- hydroxylated α-cristobalite SiO₂(101) (single silanols, 4.9 OH/nm²), band of the Si-O stretch of OH bonded to Si (mixed with the motion of the slab's own bonds; 5 modes per cell) at the reacting site after the step O-SiMe3* + Al2Me6 → O-Al2Me5* + SiMe4 (earlier: SiMe3(NMe2) binds at O-H and loses NMe2 as HNMe2), 1.6 nm² surface cell: GGA-PBEsol (remark: such values missed their lab check in r2SCAN+rVV10; the product may have lower forms) harmonic wavenumber (intensity-weighted mean) 954 cm-1